First-principles data

crystal  case  theory  remark  result
α-cristobalite SiO2(101) with 2.4 OSiMe3 and 2.4 OH per nm²  O atom (in C5H2F6O2; bonded to H and C; donating an H bond to O) of reacted hexafluoroacetylacetone (enol) (turned into C6H5F6O2 (with CH3 from the slab, on Si)), coverage 0.61 per nm²  r2SCAN+rVV10  one of several forms of this termination; other products may be lower  bond length O-H 0.98 Å; bond length O-C 1.34 Å; hydrogen-bond length from H to its acceptor (donated to O) 1.79 Å; height above the adsorbate-free surface's top heavy atom 1.9 Å
non-crystalline Al₂O₃ carrying 7.2 OH per nm² of surface  surface O atom (bonded to H and 2 Al; donating an H bond to O; 2.5 Å below the adsorbate-free surface's top heavy atom) beside intact adsorbed BF3, surface coverage 0.90 nm⁻²  r2SCAN+rVV10  one small patch, and a learned potential made the glass; the surface is metastable, as it has a lower form; a bond of the surface opens  bond length O-H 1.01 Å; shortest bond length O-Al 1.79 Å; longest bond length O-Al 1.80 Å; hydrogen-bond length from H to its acceptor (donated to O) 1.67 Å